First-principles data

We ran HSE06-D3(BJ)//r²SCAN+rVV10 with a CCSD(T) cluster correction on the reaction O-AlEt2* + H2 → O-AlHEt* + C2H6 (co-reactant's ligand exchange; following O-H* + AlEt3 → O-AlEt2* + C2H6; the grafted Al is bonded to one O and one OH of the surface) on α-cristobalite SiO2(101) with 4.9 single silanols per nm² (1.63 nm² cell) (remark: r2SCAN+rVV10 missed its lab check on barriers) and found that its activation energy E_a measured from the adsorbed state is 1.84 eV, its E_TS relative to the separated reactants is 1.76 eV and its ΔE‡_rev (adsorbed products → TS) is 1.63 eV.